δ-GaSe, Cd(Ga) (site 2 of 4), with 12.5% cadmium
functional: r2SCAN+D3(BJ)
lattice constant a: 3.777 Å
lattice constant c: 32.01 Å
mean distance from the doped site to its 4 nearest neighbours: 2.604 Å
change in volume per atom: 0.630 %

tetragonal Mg-Sc-Al compound Mg3Sc4Al (No. 123)
functional: r2SCAN
lattice constant a: 3.525 Å
lattice constant c: 14.27 Å
density: 2.619 g/cm³
mean distance to the nearest neighbour: 3.050 Å
shortest distance between two atoms: 2.979 Å

WMo3ReS10 (Cm)
functional: r2SCAN+D3(BJ)
lattice constant a: 12.37 Å
lattice constant b: 3.197 Å
lattice constant c: 14.21 Å
density: 6.053 g/cm³
mean distance to the nearest neighbour: 2.393 Å
β of the conventional cell: 107.1 °

trigonal Sc-Ru-Ga-Al compound Sc3RuGa2Al3 (No. 157)
functional: r2SCAN
lattice constant a: 6.632 Å
lattice constant c: 4.151 Å